Calculated properties

crystal; space group; case; theory; remark; result
bare Cu(111) slab; -; "reaction Hf(NEtMe)4 → C12H31HfN4* + H* (by C-H scission; Hf(NEtMe)4 = tetrakis(ethylmethylamido)hafnium) at a full inhibitor layer of pyridine (bound by pyridine → C5H4N* + ½ H2; 4.7 per nm²), 1.48 nm² slab cell, gas phase at 10 Pa"; transition-state theory on optB88-vdW//r2SCAN+rVV10; "not checked against measurements; a higher saddle may lie on the way; the inhibitors move aside, over an unknown barrier; with estimated vibrations"; "activation energy for reaction out of the adsorbed state from the Arrhenius equation at 250 °C 2.72 eV; log10 of the rate constant from the adsorbed state in s⁻¹ at 250 °C -13.8; log k_b (base 10, backward reaction, s⁻¹) at 250 °C 8.6; decadic logarithm of the reaction probability per incident molecule at 250 °C -26.1"
HfO2/SiO2 bilayer on (110) silicon; -; "O atom (bonded to 2 Si at 1.61 to 1.63 Å with an angle of 135°; 2.6 Å into the amorphous SiO2 from the SiO2/HfO2 interface nearest the channel's lower face) in a stack"; r2SCAN ΔSCF on HSE06 geometries; "atoms' shifts narrowly missed their lab check; one small model of the interface"; O 1s binding energy minus its mean inside the amorphous SiO2 on the top side of the channel 0.13 eV
dissociation of adsorbed CCH2CHC into adsorbed CCHCHC and H on Ir(211); -; -; rev-vdW-DF2; this method missed its lab check; reaction barrier measured from the adsorbed reactant 0.95 eV
180° domain wall on (010) in ferroelectric orthorhombic Pca2_1 HfO2 with N substituted for O at the wall; -; same tetragonal distortion in both domains, no polar-layer offset, q = -1, defect at nonpolar parent coordinates (0.25, 0.25, 0.25), 4-coordinate O site, 53 Å² of DW per defect, DW motion without O leaving its cation tetrahedron; LDA on r2SCAN+rVV10 geometries; "not checked against measurements; uncorrected for its images' field, which can attract the wall"; "barrier to the wall stepping through the defect in the more favourable direction 0.196 eV; harder-direction activation barrier for a domain-wall step across the defect 0.405 eV; maximum cumulative energy rise as the domain wall passes the defect, easier direction 0.412 eV; ΔE_barrier for the DW to pass the defect, overall, harder direction 0.418 eV"
bare, unpassivated (110) NiAl; -; "surface Al atom (bonded to 6 Ni and 4 Al, and to Cl of the adsorbate; 0.1 Å above the adsorbate-free surface's top heavy atom; one of 2 alike) beside reacted SiCl4 (split into Cl3Si (on Al and Ni) and Cl (on Al and Ni)), surface coverage 1.08 nm⁻²"; RPBE ΔSCF on r2SCAN+rVV10 geometries; "its lab check passed, but had no case like this; other products may be lower"; E_B(Al 2p3/2) − E_B(substrate Al 2p3/2) 0.38 eV
aqueous conversion of [Cu(P2O7)(H2O)4]²⁻ (octahedral, doublet, ligand bound by 2 phosphoryl O) to [Cu(P2O7)(H2O)3]²⁻ (square pyramidal, doublet, ligand bound by 2 phosphoryl O); -; "balanced by liquid water; ligand, in any protonation state: pyrophosphate"; LC-ωPBE-D3(BJ)/SMD//B3LYP-D4 with no outer waters; not checked against measurements; ΔG° at 25 °C 15.9 kJ mol⁻¹
gaseous CH2; -; name: methylene; binary-encounter-Bethe (BEB) theory on Hartree-Fock orbitals with an ωB97M-V threshold; not checked against measurements; "total electron impact ionisation cross-section at 100 eV 2.66 Å²; total electron impact ionisation cross-section at 200 eV 2.09 Å²; total electron impact ionisation cross-section at 500 eV 1.21 Å²; total electron impact ionisation cross-section at 1000 eV 0.731 Å²"
Ge (germanium); Fd-3m; extrinsic Frank partial, Burgers vector 1/3⟨111⟩, line along ⟨110⟩, fault plane (111), core structure: 5/7 ring, with every atom fourfold, dipole array with cores 20 Å apart; dielectric-dependent r2SCAN hybrid on r2SCAN geometries; "not checked against measurements; the cell has little or no gap, so it may not be converged; an electronic state is unsure"; E_core + E_el + E_SF per unit length of dislocation 0.973 eV/Å